First-principles data

## La in place of Hf paired with a vacancy of O at the 180° domain wall on (110) in polar orthorhombic (Pca21) Hf0.5Zr0.5O2, with the tetragonal pattern reversed and the polar layers in register, cations ordered in planes that alternate along c, charge +1, defect at (0, 0, 0) and (0.25, -0.25, 0.25) of the non-polar parent's cell, 3-fold O site, one defect per 74 Å² of wall
r2SCAN on r2SCAN+rVV10 geometries results
remark: not checked against measurements; the defect changes its form as the wall passes; a layer can be half reversed, so the wall's places are only nominal; uncorrected for its images' field, which can attract the wall
defect–wall interaction energy, with attraction counted as positive: 1.123 eV